DFT results

α-cristobalite SiO2(101) surface with 4.9 single silanol groups per nm², band of the O-H stretch of weakly hydrogen-bonded OH bonded to Si (the 2nd highest in wavenumber of 3 such; one mode per cell) at the reacting site after the step O-H* + HfI4 → O-HfI3* + HI, simulation cell of 1.6 nm²; rev-vdW-DF2 (remark: the product may have lower forms); mean length of the stretching bonds 0.977 Å